Computed values

| Formula | System | Functional | Remark | Al 2p3/2 BE (vs. E_vac of the adsorbate-free surface, one-point calibration to experiment) [eV] |
|---|---|---|---|---|
| Al2O3 (amorphous, 7.2 surface OH per nm²) | surface Al atom (bonded to 4 O, and to Cl of the adsorbate; 1.5 Å below the adsorbate-free surface's top heavy atom) beside reacted SiHCl3 (split into Cl2H2OSi (with OH from the slab, with no bond to the surface) and Cl (on Al)), coverage 0.90 per nm² | HSE06 ΔSCF on r2SCAN+rVV10 geometries | its lab check passed, but had no case like this; one small patch, and a learned potential made the glass; the surface is metastable, as it has a lower form; its calibration, in a metal, may not carry over; other products may be lower | 79.26 |